We ran r2SCAN with a full core hole on the O atom (of those within 4 Å) whose 1s level changes most at an O vacancy (charge 0) in amorphous indium gallium zinc oxide with an atomic ratio of In:Ga:Zn = 1:2:1 (remark: such values missed their lab check; a learned potential made the glass; some sites include a lasting rearrangement of the glass) and found that its 1σ spread of the O K-edge absorption centroid over 32 sites is 0.25 eV, its site-averaged O K-edge NEXAFS centroid for the 7 atoms with a first coordination shell of 2 Ga and 1 Zn (528–548 eV window, 1 eV broadening, calibrated to the experimental peak position of ZnO) is 538.77 eV, its site-averaged O K-edge NEXAFS centroid for the 3 atoms with a first coordination shell of 2 In and 1 Ga (528–548 eV window, 1 eV broadening, calibrated to the experimental peak position of ZnO) is 538.37 eV, its site-averaged O K-edge NEXAFS centroid for the 4 atoms with a first coordination shell of 1 In and 2 Ga (528–548 eV window, 1 eV broadening, calibrated to the experimental peak position of ZnO) is 538.64 eV, its mean O K-edge centroid energy for O bonded to 1 In, 1 Ga and 1 Zn (9 sites, 528–548 eV window, 1 eV broadening, calibrated against the experimental ZnO peak) is 538.62 eV and its mean O K-edge centroid energy for O bonded to 1 In, 1 Ga and 2 Zn (3 sites, 528–548 eV window, 1 eV broadening, calibrated against the experimental ZnO peak) is 538.65 eV.
When the O atom (of those within 4 Å) whose 1s level changes most at an O vacancy (charge +2) in amorphous indium gallium zinc oxide with an atomic ratio of In:Ga:Zn = 3:1:1 is calculated with r2SCAN with a full core hole (remark: such values missed their lab check; a learned potential made the glass; some sites aren't minima in HSE06; some sites include a lasting rearrangement of the glass), the 1σ spread of the O K-edge absorption centroid over 34 sites is 0.27 eV, the mean O K-edge centroid energy for O bonded to 2 In, 1 Ga and 1 Zn (5 sites, 528–548 eV window, 1 eV broadening, calibrated against the experimental ZnO peak) is 538.31 eV, the centroid of the O K-edge X-ray absorption spectrum between 528 and 548 eV, broadened by 1 eV, aligned to the experimental peak of ZnO and averaged over the 4 sites where O is coordinated by 3 In is 538.14 eV, the centroid of the O K-edge X-ray absorption spectrum between 528 and 548 eV, broadened by 1 eV, aligned to the experimental peak of ZnO and averaged over the 4 sites where O is coordinated by 4 In is 538.06 eV and the mean O K-edge centroid energy for O bonded to 1 In, 1 Ga and 1 Zn (5 sites, 528–548 eV window, 1 eV broadening, calibrated against the experimental ZnO peak) is 538.64 eV.